Calculated properties

[PBEsol ΔSCF on r2SCAN+rVV10 geometries] bare Si(100), with buckled dimers (p(2×2)), C atom (bonded to 3 H and C; one of 4 alike) of intact adsorbed SiH3(NiPr2), coverage 0.85 per nm² (remark: its lab check passed, but had no case like this; at best metastable, as a reacted form is lower): C 1s BE (vs. E_vac of the adsorbate-free surface, one-point calibration to experiment) = 289.86 eV
[LAK on r2SCAN geometries] amorphous In-Ga-Zn oxide (In:Ga:Zn = 4:2:3), O atom (bonded to 2 In and 2 Zn; 3.72 Å from the defect) at interstitial H (charge -1; as a hydroxyl; nearest metals In at 2.4 Å, In at 2.5 Å, Ga at 2.9 Å, Ga at 2.9 Å and In at 3.1 Å) (remark: such values missed their lab check; a learned potential made the glass; it may ionize in a larger cell; metals trap two of the electrons, and in HSE06 such forms are almost never as stable as charge +1; includes a lasting rearrangement of the glass): C_Q (e²qQ/h) of ¹⁷O = 2.01 MHz